Calculated properties

Compound & Functional & Remark & Bond dissociation energy at 0 K [eV] \\
\hline
gas-phase dissociation Ru(allyl)I(CO) → Ru(allyl)I + CO & r2SCAN-D4//ωB97X-D3(BJ) & not checked against measurements & 2.39 \\